SnGaMg₁₄ (Amm2) was studied in LDA, where its electronic density of states near the Fermi level (within about 0.4 eV) equals 0.337 states/eV per atom.